Simulation summary

[DFT-r2SCAN] Zn₂GeSiAs₄ in I4̄2m, tetragonal: atomic volume = 22.0 A^3/atom
[DFT-PBEsol] AgScSeS in R3m, rhombohedral: atomic volume = 19.7 A^3/atom